Computed values

With Boltzmann equation in r2SCAN+rVV10, we obtain for CuNiSbS3 (P212121) a coherence fraction κC/(κP + κC) at 300 K from r2SCAN BTE calculations of 5.41 %, a highest-to-lowest directional ratio of lattice thermal conductivity κl at 300 K obtained by solving the BTE with r2SCAN force constants of 1.68, a κ_lat along the lowest-conductivity axis (T = 300 K, BTE, r²SCAN) of 2.22 W m-1 K-1, a mean fractional phonon linewidth at T = 300 K from r²SCAN Boltzmann transport calculations of 1.71 % and an orientation-averaged phonon thermal conductivity at 300 K from r²SCAN Boltzmann transport calculations of 2.73 W m-1 K-1.